Simulation summary

Task: estimate the MACE-MPA-0 (machine-learned potential) result for I substituting for Se (next to 3 In) in In4SnSe8 [R3m] (1 in 16).
Answer: substitution energy -0.43 eV